First-principles data

As measured, F2Sr (fluorite, Fm-3m) has a surface energy of 0.26 J/m² (controlled cleavage).
Q: What does LDA give for the (001) surface plane of orthorhombic F2Sr (7.4 Å film)?
A: The surface energy is 0.85 J/m2.

Task: estimate the GGA-PBE result for a neutral Hf vacancy (3-fold site) in Hf2Zr2N3 in R3m (under -0.8% of biaxial strain in the (0001) plane (on the ordered crystal's own axes), 28-atom cell, from the pure elements).
Answer: formation energy 2.65 eV

Q: What does r²SCAN give for NbO8TaY2 in P2, no. 3 (remark: doubtful: it includes the strain energy of another functional's geometry)?
A: The energy of mixing from YNbO4 and YTaO4 in the P2/c structure is 0.308 meV/atom.

Q: What does SevenNet-0+D3(BJ) (machine-learned potential) give for AlGaO6Sc2 in R3, no. 146?
A: The volume is 10.3 Å³/atom.

Q: What does GGA-PBE give for GeRu in Pm-3m, no. 221?
A: The volume is 14.0 Å³/atom.

Task: estimate the GGA-PBE result for the (100) surface plane of NbW2 in I4/mmm, no. 139 (6.4 Å film).
Answer: calculated band gap 0.00 eV

Q: What does GGA-PBEsol give for the (110) surface plane of Fe3MnNiPt in P4mm, no. 99 (7.2 Å film) (remark: doubtful)?
A: The work function is 4.80 eV.

Q: What does PBEsol+D3 give for the (10-11) surface plane of ilmenite KO3Sb (18.2 Å film) (remark: doubtful: it includes the strain energy of another functional's geometry)?
A: The surface energy is 0.99 J/m2.

Task: estimate the LDA result for the (001) surface plane of rock-salt BiLu (6.1 Å film) (remark: doubtful).
Answer: density of states within about 0.2 eV of the Fermi level 0.134 states/eV per atom

Task: estimate the optB86b-vdW result for the (110) surface plane of rock-salt InN (6.6 Å film).
Answer: work function 4.73 eV

When bulk PbS (rocksalt, Fm-3m) is measured, the smallest direct gap is 0.41 eV (300 K, direct).
Q: What does r2SCAN+rVV10 give for the (001) surface plane of galena (PbS) in Fm-3m, no. 225 (12.1 Å film)?
A: The calculated smallest direct gap is 1.694 eV.

Task: estimate the LDA result for a neutral Ge vacancy in SnGeO4 in Pmn21 (24-atom cell).
Answer: net spin moment of the cell 3.946 μB and largest spin moment on one atom 0.592 μB